Computed values

bare TiN(100), (ethylcyclopentadienyl)(pyrrolyl)ruthenium adsorbed on a full inhibitor layer of bis(dimethylamino)dimethylsilane (bound by SiMe2(NMe2)2 → SiC4H12N* + C2H6N*; 1.1 per nm²), less one molecule per cell,, 1.78 nm² cell, gas at 10 Pa; transition-state theory on r²SCAN+rVV10 (remark: not checked against measurements; with estimated vibrations); log10 of the equilibrium fractional coverage by the intact molecule, ignoring reactions (250 °C): 0.0
a-HfO2 slab with 6.7 surface OH per nm², tetrakis(dimethylamido)hafnium adsorbed on a full inhibitor layer of isopropanol (bound by iPrOH + OH* → C3H7O* + H2O; 5.0 per nm²), 1.19 nm² cell; transition-state theory on HSE06-D3(BJ)//r²SCAN+rVV10 (remark: not checked against measurements; one patch of a glass that a learned potential made; with estimated vibrations); log10 of the rate constant of molecular desorption in s⁻¹ (150 °C): 11.2; log10 of the rate constant of molecular desorption in s⁻¹ (250 °C): 12.7
bare Ru(0001), reaction RuO4 → RuO3* + O* at a full inhibitor layer of octylphosphonic acid (bound by OctPO3H2 → PC8H18O3* + ½ H2; 5.7 per nm²), 1.57 nm² cell, gas at 10 Pa; transition-state theory on optB88-vdW//r²SCAN+rVV10 (remark: not checked against measurements; from a constrained structure, not a true saddle; its electronic state is in doubt; the top may be a constrained point on the way into the layer; with estimated vibrations); log10 of the rate constant of the reaction from the adsorbed state in s⁻¹ (250 °C): -17.8
clean Cu(111) surface, reaction Ru(tmm)(CO)3 → Ru(tmm)(CO)2* + CO* (Ru(tmm)(CO)3 = tricarbonyl(trimethylenemethane)ruthenium) at a full inhibitor layer of 1,2,4-triazole (bound by triazole → C2H2N3* + ½ H2; 5.4 per nm²), 1.48 nm² cell; r²SCAN+rVV10 (remark: a spectator ligand has slipped on or left its metal; the inhibitors move aside, over an unknown barrier); reacting Ru-C distance at the transition state: 3.11 Å; reacting C-Cu distance at the transition state: 2.89 Å
a-SiO2 slab with 4.1 surface OH per nm², TiBr4 adsorbed on a full inhibitor layer of (dimethylamino)trimethylsilane (bound by SiMe3(NMe2) + H* → SiC3H9* + C2H7N; 2.8 per nm²), less one molecule per cell,, 1.45 nm² cell, gas at 10 Pa; transition-state theory on rev-vdW-DF2//r²SCAN+rVV10 (remark: not checked against measurements; one patch of a glass that a learned potential made; the slab has a lower form; with estimated vibrations); log10 of the equilibrium fractional coverage by the intact molecule, ignoring reactions (400 °C): -10.5
(110)-oriented W with a (2×1) superstructure of O in threefold hollows (one O per two surface W atoms), reaction [C6H5N]H* + Ru(EtCp)2 → [C6H5N]Ru(EtCp)* + EtCpH (Ru(EtCp)2 = bis(ethylcyclopentadienyl)ruthenium) at a full inhibitor layer of aniline (bound by aniline → C6H6N* + ½ H2; 3.5 per nm²), 1.70 nm² cell, gas at 10 Pa; transition-state theory on optB88-vdW//r²SCAN+rVV10 (remark: not checked against measurements; from a constrained structure, not a true saddle; with estimated vibrations); log10 of the rate constant of the reaction from the adsorbed state in s⁻¹ (250 °C): -38.2
Ge(100)-(2×1), with one H on each dimer atom, aniline adsorbed, 1.28 nm² cell; transition-state theory on HSE06-D3(BJ)//r²SCAN+rVV10 (remark: not checked against measurements); log10 of the rate constant of molecular desorption in s⁻¹ (150 °C): 11.4; log10 of the rate constant of molecular desorption in s⁻¹ (250 °C): 12.3; log10 of the rate constant of molecular desorption in s⁻¹ (350 °C): 12.9
bare cubic TaN(100), distorted, reaction MoO2Cl2 → MoO2Cl* + Cl* at a full inhibitor layer of bis(dimethylamino)dimethylsilane (bound by SiMe2(NMe2)2 → SiC4H12N* + C2H6N*; 1.3 per nm²), less one molecule per cell,, 1.54 nm² cell; rev-vdW-DF2//r²SCAN+rVV10 (remark: not checked against measurements; its electronic state is in doubt; the ideal slab's distortion is peculiar to this cell); transition-state energy (relative to the separated reactants): -5.30 eV; activation barrier (from the adsorbed state): 0.66 eV; shift of the transition-state energy by the inhibitor (inhibited less uninhibited surface, each at its best site): -0.38 eV